Calculated properties

Task: estimate the SevenNet-0 (machine-learned potential) result for PdIrCo4Pt2 (#13) (2 + 2 superlattice).
Answer: formation energy 0.0 eV per atom

Q: What does r2SCAN+rVV10 give for ordered Sn0.25Ge0.75S0.5Te0.25Se0.25 (#6) (1 + 1 superlattice) (remark: doubtful)?
A: The effective mass of electrons is 0.40 m_e.

Task: estimate the GGA-PBEsol result for ZrTaCN (R3m).
Answer: formation energy -1.2 eV per atom

Q: What does GGA-PBEsol give for Bi2ScAlO6 (#146) (2 + 2 superlattice) (remark: doubtful)?
A: The mh* (harmonic average over directions) is 2.215 m_e.

Q: What does PET-OMat-S+D3(BJ) (machine-learned potential) give for a 2D slab of InS (two layers, turned 180°, S over S)?
A: The binding energy per unit area between the two layers is 0.171 J/m².

Q: What does PET-OMat-S+D3(BJ) (machine-learned potential) give for a 2D slab of BiAsSe2Te (two layers, turned 180°, Te over Bi)?
A: The binding energy per unit area between the two layers is 0.371 J/m².

Q: What does GGA-PBEsol give for ordered K0.5Na0.5HO (#6)?
A: The crystal density is 2.021 g/cm3, the ⟨dNN⟩ is 1.461 Å, the unit cell dimension a is 3.877 Å, the b-axis lattice constant is 3.833 Å, the lattice constant c is 5.528 Å and the β angle of the conventional unit cell is 106.0 deg.

Task: estimate the r2SCAN+rVV10 result for a 2D slab of IrO2 (two layers, parallel, O over O).
Answer: work function 6.7 eV

Q: What does HSEsol give for ScTlSeS (P2/m) (1 + 1 superlattice)?
A: The calculated VBM–CBM gap is 0.8 eV.

Task: estimate the GGA-PBEsol result for HfGeSi4C6 (#156) (1 + 1 superlattice).
Answer: formation energy 0.0 eV per atom

Q: What does DFT-LDA give for a 2D slab of PtSe2 (two layers, turned 180°, Se over Se)?
A: The ionization potential (IP) is 5.5 eV.

Q: What does r2SCAN meta-GGA give for a 2D slab of TiSe2 (two layers, parallel, Se over Ti)?
A: The average DOS within approximately ±0.2 eV of the Fermi level is 0.240 states/eV per atom.

Task: estimate the r2SCAN meta-GGA result for a sheet of SnS2.
Answer: E_vac − E_CBM 5.2 eV

Q: What does PET-MAD-S 1.6 (machine-learned potential) give for ordered ZrMo0.5W0.5N2 (#187) (1 + 1 superlattice)?
A: The second-order elastic constant C44 is 7.40 GPa and the Hill-averaged Poisson ratio is 0.446.

Q: What does DFT-LDA give for a 2D slab of WS2 (two layers, turned 180°, S over a hollow)?
A: The E_vac − E_CBM is 3.7 eV.

Task: estimate the GGA-PBE result for LaTaO4 (#15).
Answer: calculated VBM–CBM gap 4.1 eV

Q: What does GGA-PBE give for YAlSi (Cmcm)?
A: The formation energy is -0.6 eV per atom.

Q: What does GGA-PBE give for ZrSnS3Te (#1) (1 + 1 superlattice)?
A: The V/N is 34 Å³/atom.

Q: What does r2SCAN meta-GGA give for ordered HfSTe0.5Se0.5 (#156)?
A: The average DOS within approximately ±0.4 eV of the Fermi level is 0.136 states/eV per atom.

Task: estimate the GGA-PBEsol result for CoFe (P-6m2) (remark: doubtful).
Answer: total magnetic moment per atom 0.1 μ_B/atom
In the lab, CoFe (CuZn type, Pm-3m) shows a saturation moment per atom of 2.35 μB (0 K, ordered state).

Task: estimate the MACE-MPA-0 (machine-learned potential) result for ZrAlFe4 (#51) (2 + 2 superlattice).
Answer: Hill shear modulus 66.57 GPa, Hill-averaged Young's modulus 174.7 GPa, Hill-averaged Poisson ratio 0.312, polycrystalline longitudinal elastic wave velocity vl 5.911 km s⁻¹, vt (polycrystal) 3.092 km s⁻¹ and Debye temperature derived from elastic moduli 431.6 K

Task: estimate the rev-vdW-DF2 result for a 2D slab of BSb (two layers, parallel, Sb over Sb) (remark: doubtful).
Answer: work function 4.5 eV

Q: What does rigid-ion Morse (force field) give for ordered Mg0.5Zn0.5O (#115) (1 + 1 superlattice)?
A: The V/N is 12 Å³/atom.

Task: estimate the rVV10 result for TiGaAl2Sb2As2 (Pmm2) (4 + 4 superlattice).
Answer: formation energy -0.2 eV per atom

Task: estimate the r2SCAN+rVV10 result for ordered MoSTe0.5Se0.5 (#160) (1 + 1 superlattice).
Answer: mh* (harmonic average over directions) 0.981 m_e, Hill shear modulus 34.77 GPa, Hill-averaged Young's modulus 85.48 GPa, second-order elastic constant C11 192.7 GPa, second-order elastic constant C12 47.82 GPa and second-order elastic constant C13 14.82 GPa

Task: estimate the PET-OMat-S (machine-learned potential) result for Pb3CdSe2S2 (#160) (2 + 2 superlattice).
Answer: bulk modulus B0 51 GPa

Task: estimate the PBE+D3(BJ) result for a 2D slab of SnZnSe2 (two layers, turned 180°, Se over Se) (remark: doubtful).
Answer: E_vac − E_CBM 5.6 eV

Task: estimate the r2SCAN+rVV10 result for HfSTe (#12).
Answer: average DOS within approximately ±0.4 eV of the Fermi level 0.131 states/eV per atom

Task: estimate the r2SCAN meta-GGA result for SrNaIn2 (#225).
Answer: unit cell dimension a 7.809 Å, crystal density 4.745 g/cm3, ⟨dNN⟩ 3.381 Å and mean separation ⟨d⟩ between indium and its 8 closest neighbors 3.381 Å

Q: What does GGA-PBEsol give for AuAgInSn (P2/m) (2 + 2 superlattice)?
A: The average DOS within approximately ±0.4 eV of the Fermi level is 0.354 states/eV per atom.

Task: estimate the AM05 result for Ca3La3Pb2 (#166) (2 + 2 superlattice).
Answer: calculated VBM–CBM gap 0.0 eV

Q: What does PBE+D3(BJ) give for a 2D slab of GaTe?
A: The unit cell dimension a is 4.074 Å, the ⟨dNN⟩ is 2.565 Å and the geometric thickness (center to center of the outermost atoms) is 5.021 Å.